First-principles data

Crystal & System & Method & Remark & net Ru atom uptake per ALD cycle at 100 °C [atoms/nm²] & net Ru atom uptake per ALD cycle at 200 °C [atoms/nm²] \\
\hline
Ru growth on the Ru(0001) surface by thermal ALD with sequential pulses of Ru(MeCp)2 and then O$_{2}$ & doses: 10 Pa for 2 s then 100 Pa for 10 s, with 5 s purges & a mean-field microkinetic model on rev-vdW-DF2 (worse than guessing on published processes) & this model missed its lab check; the model has no sink for the precursor's carbon, so any that stays limits growth; no growth of Ru, with solid RuO2 favoured; that may be false, as this functional puts deposition too far uphill & 0.00 & 0.00 \\